Computed values

GaAlSb2 (Cm), +1.12% shear strain between [100] and [010] by MACE-MPA-0 (machine-learned potential) -> total energy per atom referenced to zero strain 0.227 meV/atom, τ 0.271 GPa
In2PAs (P-4m2, tetragonal), -2% uniaxial strain along [001] by GGA-PBEsol -> total energy per atom referenced to zero strain 1.755 meV/atom, uniaxial stress σ (positive in tension) -0.985 GPa
Hf3Zr3N4O6 (Cm), +3% uniaxial strain along [010], other dimensions held by PET-MAD-S 1.6 (machine-learned potential) -> total energy per atom referenced to zero strain 11.04 meV/atom, uniaxial stress σ (positive in tension) 8.136 GPa
Zr5C2N3 (C2/m, monoclinic), +1.5% uniaxial strain along [100], other dimensions held by SevenNet-0 (machine-learned potential) -> total energy per atom referenced to zero strain 3.512 meV/atom, uniaxial stress σ (positive in tension) 5.808 GPa
rutile-type ZrO2, +1% biaxial strain in the (001) plane, other dimensions held by rigid-ion Morse (force field) -> total energy per atom referenced to zero strain 4.519 meV/atom, average in-plane stress (tensile positive) 5.519 GPa
CoNi2Sn6 intermetallic (I4/mmm, tetragonal), -2.4% biaxial strain in the (001) plane by CHGNet 0.3.0 (machine-learned potential) -> total energy per atom referenced to zero strain 4.921 meV/atom, average in-plane stress (tensile positive) -1.774 GPa
Cd4Hg4Te7Se (P3m1, trigonal), +2.4% biaxial strain in the (10-10) plane, other dimensions held by GGA-PBEsol -> total energy per atom referenced to zero strain 10.22 meV/atom, average in-plane stress (tensile positive) 2.031 GPa
I-AuBr, +1.2% shear strain between [001] and [100] by PET-MAD-S 1.6+D3(BJ) (machine-learned potential) -> total energy per atom referenced to zero strain 0.032 meV/atom, τ 0.018 GPa
In4Ga2As3Sb3 (Amm2, orthorhombic), +4.5% shear strain between [100] and [010] by MACE-MPA-0 (machine-learned potential) -> total energy per atom referenced to zero strain 2.827 meV/atom, τ 0.776 GPa
CoPd3Si4 (Pm), -2.4% biaxial strain in the (001) plane by GGA-PBE (remark: doubtful: it includes the strain energy of another functional's geometry) -> total energy per atom referenced to zero strain 23.67 meV/atom
Zn2SeTe (R3m, rhombohedral), +0.5% biaxial strain in the (0001) plane by Stillinger-Weber (force field) -> total energy per atom referenced to zero strain 0.625 meV/atom, average in-plane stress (tensile positive) 0.768 GPa
cobalt nickel silicide (CoNiSi4) (P4/mmm, tetragonal), -4.5% biaxial strain in the (001) plane by SevenNet-0 (machine-learned potential) -> total energy per atom referenced to zero strain 9.791 meV/atom, average in-plane stress (tensile positive) -3.286 GPa